DFT results

Calculations on ZrPd2Zn3 [No. 99] with MACE-MPA-0 (machine-learned potential) yield a stiffness matrix element C44 of 55.72 GPa and a Poisson's ratio from the Hill-averaged bulk and shear moduli of 0.375.

Calculations on InGaS3 [P63/mmc] with vdW-DF3-opt2 yield a stiffness matrix element C44 of 35.02 GPa, a Poisson's ratio from the Hill-averaged bulk and shear moduli of 0.348, an aggregate compressional wave velocity VP of 4.995 km/s, a speed of sound (shear waves, polycrystal) of 2.413 km/s and a Debye temperature from elastic constants of 291.0 K.

With PET-OMat-S (machine-learned potential), we obtain for AgCu2AuSn2 [I4mm] a stiffness matrix element C44 of 31.59 GPa, a Poisson's ratio from the Hill-averaged bulk and shear moduli of 0.354, an aggregate compressional wave velocity VP of 3.407 km/s, a speed of sound (shear waves, polycrystal) of 1.621 km/s and a Debye temperature from elastic constants of 204.4 K.

Calculations on BeAg2SnSe4 [I-4] with MACE-MPA-0 (machine-learned potential) yield a stiffness matrix element C44 of 22.05 GPa, a Poisson's ratio from the Hill-averaged bulk and shear moduli of 0.346, an aggregate compressional wave velocity VP of 3.568 km/s, a speed of sound (shear waves, polycrystal) of 1.730 km/s and a Debye temperature from elastic constants of 197.8 K.

With PET-OMat-S+D3(BJ) (machine-learned potential), we obtain for AgSnP [R3m] a stiffness matrix element C44 of 1.60 GPa and a Poisson's ratio from the Hill-averaged bulk and shear moduli of 0.378.

Calculations on Hf2Zr2P [P-3m1] with SevenNet-l3i5 (machine-learned potential) yield a stiffness matrix element C44 of 43.88 GPa, a Poisson's ratio from the Hill-averaged bulk and shear moduli of 0.373, an aggregate compressional wave velocity VP of 4.172 km/s, a speed of sound (shear waves, polycrystal) of 1.878 km/s and a Debye temperature from elastic constants of 224.9 K.

With PET-OMat-S (machine-learned potential), we obtain for AuZn2AlTe4 [No. 121] a stiffness matrix element C44 of 26.61 GPa, a Poisson's ratio from the Hill-averaged bulk and shear moduli of 0.310, an aggregate compressional wave velocity VP of 3.445 km/s, a speed of sound (shear waves, polycrystal) of 1.806 km/s and a Debye temperature from elastic constants of 193.1 K.

With GGA-PBEsol, we obtain for KNaCaSn [No. 216] a stiffness matrix element C44 of 18.54 GPa, a Poisson's ratio from the Hill-averaged bulk and shear moduli of 0.208, an aggregate compressional wave velocity VP of 3.786 km/s, a speed of sound (shear waves, polycrystal) of 2.299 km/s and a Debye temperature from elastic constants of 243.2 K.

Calculations on ZnHgS2 [No. 122] with CAM-B3LYP yield a stiffness matrix element C44 of 39.58 GPa, a maximum zone-centre vibrational frequency of the computational cell of 315.0 cm^-1, a Poisson's ratio from the Hill-averaged bulk and shear moduli of 0.320, an aggregate compressional wave velocity VP of 4.234 km/s, a speed of sound (shear waves, polycrystal) of 2.177 km/s and a Debye temperature from elastic constants of 255.7 K.

With SevenNet-0 (machine-learned potential), we obtain for MnZnSi [P4/nmm] (remark: not the ground state) a stiffness matrix element C44 of 9.43 GPa, a Poisson's ratio from the Hill-averaged bulk and shear moduli of 0.404, an aggregate compressional wave velocity VP of 4.540 km/s, a speed of sound (shear waves, polycrystal) of 1.824 km/s and a Debye temperature from elastic constants of 256.2 K.

With PET-MAD-S 1.6 (machine-learned potential), we obtain for AgGa3As2S2 [No. 115] a stiffness matrix element C44 of 29.70 GPa, a Poisson's ratio from the Hill-averaged bulk and shear moduli of 0.310, an aggregate compressional wave velocity VP of 4.482 km/s, a speed of sound (shear waves, polycrystal) of 2.352 km/s and a Debye temperature from elastic constants of 278.1 K.

Calculations on CdAl4As4Se [No. 160] with PET-OMat-S (machine-learned potential) yield a stiffness matrix element C44 of 28.98 GPa, a Poisson's ratio from the Hill-averaged bulk and shear moduli of 0.269, an aggregate compressional wave velocity VP of 5.135 km/s, a speed of sound (shear waves, polycrystal) of 2.886 km/s and a Debye temperature from elastic constants of 328.8 K.